{"formula": "IrO2", "sg": "P42/mnm", "case": "Cr on Ir's site", "xc": "r²SCAN", "Cr Bader charge [e]": 1.97, "atomic magnetic moment of chromium [μB]": 2.45, "relaxation volume [Å³]": -2.8, "nearest Cr–O separation [Å]": 1.95}